PBEsol run on SiO2(101) (α-cristobalite, 4.9 NH2/nm²), band of the antisymmetric N-H stretch of weakly hydrogen-bonded NH2 bonded to Si (one mode per cell) at the reacting site before the step N-H* + SiMe3(NMe2) → N-SiMe3* + HNMe2, A_cell = 1.6 nm² (remark: not checked against measurements; one of several forms of this termination; rough, from few k-points) finished: integrated IR absorption intensity per cell, summed over both in-plane polarisations = 41 km/mol
PBEsol run on clean Si(100)-p(2×2) with buckled dimers, band of the N-C stretch of CH3 bonded to N (mixed with the rock of CH3 bonded to N; N-C stretch of CH2 bonded to C and N; the higher in wavenumber of 2 such; one mode per cell) at the reacting site after the step Hf(NEtMe)4 → Hf(NEtMe)3* + NEtMe*, A_cell = 1.2 nm² (remark: not checked against measurements; the product may have lower forms) finished: absolute IR intensity A per cell (E-field perpendicular to the surface) = 0.0 km/mol
PBEsol run on hydroxylated tetragonal SrTiO3(001), SrO-ended, with 3.3 OH that bridge two Sr and 3.3 lattice OH per nm², band of the bend of OH bonded to two Sr and Ti (the higher in wavenumber of 2 such; 4 modes per cell), A_cell = 1.2 nm² (remark: not checked against measurements; the real surface's full reconstruction is left out) finished: absolute IR intensity A per cell (E-field perpendicular to the surface) = 0.3 km/mol
PBEsol run on AlN(10-10) surface with each top-layer Al capped by one NH2 and each top-layer N by one H, band of the antisymmetric C-H stretch of CH3 bonded to N (the higher in wavenumber of 2 such; 3 modes per cell) at the reacting site after the step N-H* + Hf(NMe2)4 → N-Hf(NMe2)3* + HNMe2, A_cell = 0.9 nm² (remark: not checked against measurements; the product may have lower forms) finished: absolute IR intensity A per cell (E-field perpendicular to the surface) = 19 km/mol